1. InP(110) (clean surface), surface In atom (bonded to 3 P, and to O of the adsorbate; 0.5 Å below the adsorbate-free surface's top heavy atom; one of 2 alike) beside intact adsorbed MoO2Cl2, coverage 0.68 per nm²: HSE06 ΔSCF on r2SCAN+rVV10 geometries (remark: its lab check passed, but had no case like this) ΔBE(In 3d5/2) vs. the substrate peak 0.07 eV
2. In2O3(111) (bixbyite, hydroxylated, bridging OH: 3.4 nm⁻²), surface In atom (bonded to 5 O; 1.5 Å below the adsorbate-free surface's top heavy atom) beside the adsorbed product of the step O-H* + GaMe3 → O-GaMe2* + CH4, coverage 0.56 per nm²: PBEsol ΔSCF on r2SCAN+rVV10 geometries (remark: its lab check passed, but had no case like this; the product may have lower forms) ΔBE(In 3d5/2) vs. the substrate peak 0.49 eV